Computed values

| crystal | symmetry | system | method | computed smallest direct gap [eV] |
|---|---|---|---|---|
| LiGaAsCl | I2_12_12_1 | - | r²SCAN+D3(BJ) | 1.485 |
| CdZn5S6 | P3m1 | - | PBE0 | 3.382 |
| GaIn5P3As3 | P3m1 | - | r2SCAN | 0.373 |
| Y2InGaO6 | P-6m2 | - | PBEsol | 2.614 |
| Ga6AlN7 | C2/m | +1% biaxial strain in the (100) plane, other dimensions held | HSE06@PBE | 1.909 |
| Sr2BiNbO6 | Pmm2 | - | HSE06@PBE | 3.202 |
| SnSi5Ge6 | C2 | +1% uniaxial strain along [010] | AM05 | 0.482 |
| ordered Ge1.5Si1.5N4 | C2 | +2.25% biaxial strain in the (010) plane, other dimensions held | PBE | 2.264 |
| OsAl2 | I4/mmm | +1.6% biaxial strain in the (001) plane | r2SCAN | 1.341 |
| scotlandite (PbSO3) | - | - | r2SCAN | 3.744 |
| HgHfCO | P3m1 | - | optB88-vdW | 1.934 |
| Mg4PbSiO8 | F-43m | +2% biaxial strain in the (111) plane | HSE06@PBE | 3.184 |